First-principles data

According to PBE+SOC, C2 Si1 Ti1 (P6$_{3}$mc) has a volume of 11.8 Å^3/atom.
According to PBEsol, alpha-alane (AlH$_{3}$) (uniaxial strain ∥ [0001]: +2%) (remark: without LO-TO splitting) has a maximum zone-center phonon frequency (no LO-TO splitting) of 1917 cm-1.
According to WC, Hf3 O8 V1 (C2/m) has a volume of 11.7 Å^3/atom.
According to PBEsol, Co6 Fe1 Mn1 (P4/mmm) (+1.6% biaxial strain in (110), no Poisson relaxation) (remark: doubtful) has a ⟨d$_{NN}$⟩ of 2.447 Å, a min. Co–1NN distance of 2.447 Å and a maximum distance from Co to its first-shell neighbors of 2.500 Å.
At the PBE level, cubic CsO$_{4}$Cl shows an a-axis lattice constant of 8.083 Å, a crystal density of 2.922 g/cm³ and a ⟨d$_{NN}$⟩ of 1.791 Å. In experiments on CsO4Cl (F-43m), a = 7.97 Å (cubic KClO4 type, form stable above about 220 C). In experiments on CsO4Cl (phase not stated), the density is 3.327 g/cm³ (277 K, orthorhombic).
According to PBE, zinc-blende CdTe (F-43m) (-1.6% uniaxial strain along [001]) has a lowest ω$_{opt}$(Γ) (< 0 if imaginary) of 131.2 cm-1.
At the rev-vdW-DF2 level, Al1 Ge2 Sb1 Te5 (P3m1) (-2% biaxial strain parallel to (0001)) shows a volume of 27.8 Å^3/atom.
At the PBEsol level, Ag1 S2 Sc1 (R3m) (strained +1.5% in shear between [0001] and [11$\bar{2}$0]) shows a calculated smallest valence-to-conduction band gap at the same k-point of 1.797 eV.
At the HSE06 level, O2 Zr1 (P4$_{2}$/nmc) (under 1.5 GPa pressure) shows a calculated band gap E$_{g}$ of 5.71 eV. When O2 Zr1 (tetragonal, P42/nmc) at ambient pressure is measured, the band gap is 5.8 eV.
According to LDA, SrCaO2 (R-3m) has a second-order elastic constant C$_{33}$ of 213.7 GPa and a second-order elastic constant C$_{44}$ of 84.01 GPa.
At the PBE+D3(BJ) level, SnSSe (C2/m) (+1% uniaxial strain along [010]) shows a CBM effective mass of 0.34 m₀.
At the PBE level, Co1 Fe2 O6 Sr3 (P4/mmm) shows a spin polarization around the Fermi energy of -71.81 % and a maximum site-projected spin moment of 2.961 μB.
According to LDA, ordered Zr$_{0.25}$Ti$_{0.75}$O$_{2}$ (Cm) (+0.8% biaxial strain parallel to (100)) has a volume of 12.3 Å^3/atom.
According to PBEsol, calcio-olivine (Ca$_{2}$SiO$_{4}$) (+2.4% biaxial strain parallel to (010)) has an E(ε) − E(0) of 7.461 meV per atom and a mean in-plane normal stress in the tension-positive convention of 3.807 GPa.
According to PBEsol, Ag4 O4 V1 (I$\bar{4}$) (remark: doubtful) has an average DOS within approximately ±0.2 eV of the Fermi level of 0.225 states/eV per atom.
At the r2SCAN+SOC level, F1 Ta2 (Fmmm) (remark: doubtful: it includes the strain energy of another functional's geometry) shows a formation energy from the elements of -0.92 eV atom⁻¹.
At the PET-OMAD-S (machine-learned potential) level, C1 Si5 Sn2 (Cmm2) (remark: without LO-TO splitting) shows a maximum zone-center phonon frequency (no LO-TO splitting) of 584 cm-1.
According to HSE06@PBE, corundum-type In$_{2}$O$_{3}$ (R$\bar{3}$c) (+2% biaxial strain parallel to (0001)) has a calculated smallest valence-to-conduction band gap at the same k-point of 2.256 eV. Experimentally, unstrained In2O3 (cubic, Ia-3) has a band gap of 2.8 eV (direct).
At the r2SCAN level, a 2D form of Cd1 Mo1 O6 Te1 (ε$_{yy}$ = +3%, other strain components zero, y in-plane and ⊥ shortest lattice vector) shows an E(ε) − E(0) of 3.067 meV per atom and a uniaxial stress (tension positive) of 2.581 N/m.
According to PBEsol, Co2 Ir1 Pt1 (C2/m) (-1% biaxial strain parallel to (001)) has a maximum distance from Pt to its first-shell neighbors of 2.660 Å and a (001) out-of-plane strain of 0.766 %.
According to PBEsol, ordered Sc$_{0.8}$Al$_{0.2}$N (Immm) (+0.8% biaxial strain parallel to (010)) has an a-axis lattice constant of 3.124 Å, a lattice parameter b of 4.412 Å, a cell length c of 15.60 Å, a crystal density of 4.275 g/cm³, a ⟨d$_{NN}$⟩ of 2.176 Å and a min. N–1NN distance of 2.132 Å.
At the PBEsol level, Br2 H1 K1 Mg1 (Pmmm) shows a lowest ω$_{opt}$(Γ) (< 0 if imaginary) of 69.32 cm-1, an ε$_{∞}$ (isotropic average) of 3.400 and a direction-averaged n(0) of 1.844.
According to PBE, WMoO6 (P4cc) (+1% biaxial strain in the (001) plane) has a directionally averaged hole effective mass (harmonic mean) of 4.943 m₀, an E(ε) − E(0) of 1.229 meV per atom and a mean in-plane normal stress in the tension-positive convention of 1.351 GPa.
At the PBEsol level, ordered Ge$_{0.75}$Si$_{0.25}$O$_{2}$ (C2/m) shows a volume of 9.0 Å^3/atom.
According to PBE, Mo1 Nb1 (Imma) has a lowest ω$_{opt}$(Γ) (< 0 if imaginary) of 180.8 cm-1.
At the PET-OMat-S (machine-learned potential) level, FeReS4 (P2/m) shows a volume of 15.0 Å^3/atom.
At the SCAN level, SrCaS2 (R-3m) shows a directionally averaged hole effective mass (harmonic mean) of 0.549 m₀.
According to HSE06@PBE, Ag1 P2 (P2$_{1}$/c) (-2% biaxial strain parallel to (001)) has a calculated band gap E$_{g}$ of 1.45 eV.
At the rVV10 level, Pb2TeSe (Pmc21) (on the lattice of Sn2TeSe) shows a ⟨d$_{NN}$⟩ of 3.052 Å and a ⟨d$_{NN}$⟩ (Pb site, 3-fold coordination) of 3.083 Å.
At the revTPSS level, NiPd (P-6m2) shows an average DOS within approximately ±0.2 eV of the Fermi level of 1.818 states/eV per atom, a spin polarization around the Fermi energy of -82.65 % and a maximum site-projected spin moment of 0.830 μB.
According to HSE06@PBE, alpha-Ga$_{2}$O$_{3}$ (+3% biaxial strain in (0001), no Poisson relaxation) has a calculated smallest valence-to-conduction band gap at the same k-point of 3.725 eV. In the lab, unstrained Ga2O3 (corundum, R-3c) shows a smallest direct gap of 5.32 eV.
At the r2SCAN level, C3 Si2 Sn1 (P6$_{3}$mc) shows a directionally averaged hole effective mass (harmonic mean) of 0.560 m₀, a G$_{VRH}$ of 143.8 GPa, an isotropic Young's modulus in the Voigt–Reuss–Hill (VRH) scheme of 343.5 GPa, a second-order elastic constant C$_{11}$ of 392.2 GPa and a second-order elastic constant C$_{12}$ of 96.61 GPa.